DFT results

## GaBNP, V_Ga (q = 0) in a sheet, 32-site supercell
PBEsol results
calculated largest gap near EF: 1.083 eV
calculated HOMO-LUMO gap: 0.000 eV

## In₂GaTeSe₂, V_Ga (q = 0) (next to 1 In and 3 Te) in a sheet, 36-atom supercell, referenced to the pure elements
r2SCAN+rVV10 results
remark: doubtful: it includes the strain energy of another functional's geometry
energy of formation: 2.3 eV

## chalcopyrite silver aluminum telluride, Hg_Ag, 1 out of 8
HSE06 results
calculated HOMO-LUMO gap: 0.000 eV

## LaZn₂Ga₂ in Fmmm, No. 69
PBEsol results
volume: 19 Å³ per atom

## Sc2TiRu3Si3 in Amm2
r2SCAN results
volume: 15 Å³ per atom

## Hf₃Zr₃RhSb₂ in P31m, No. 157, Sc_Hf, 1 out of 9
r2SCAN results
average DOS within approximately ±0.4 eV of the Fermi level: 0.716 states/eV per atom

## Y₃Zn₂Ga, (110) surface slab, thickness ~8 Å, Sn replacing the outermost Ga atoms
HSE06 results
calculated energy band gap: 0.0 eV

## hexagonal BaFeO₃, Li_Fe (site 2 of 2), 1 out of 6
r2SCAN results
lattice parameter a: 5.632 angstrom
c lattice constant: 13.80 angstrom
⟨d⟩ from the doped site to its 6 NNs: 2.090 angstrom
ΔV_atom/V_atom: 1.196 %

## Sr₅Ca₂ in C2/c, No. 15, (001) face, slab thickness = 10.6 Å
r2SCAN results
average nearest-neighbor distance: 4.054 angstrom
z_max − z_min of the slab's atomic positions: 9.942 angstrom
shortest interatomic distance: 3.990 angstrom

## Ti₂TaGe in P4/mmm, No. 123, Pb_Ge, 1 out of 8
r2SCAN+SOC results
average DOS within approximately ±0.4 eV of the Fermi level: 0.769 states/eV per atom

## MgZn₅O₆ in C2/m, No. 12, Mg_Zn (q = 0) (site 3 of 3), 36-site supercell
HSEsol results
calculated largest gap near EF: 3.180 eV
calculated HOMO-LUMO gap: 3.180 eV

## GeSb₄STe₆ in P3̄m1, No. 164, Ti_Sb (next to 6 Te), 1 out of 16
rVV10 results
total spin magnetic moment of the cell: 0.997 μ_B
maximum spin magnetic moment on a single atom: 0.852 μ_B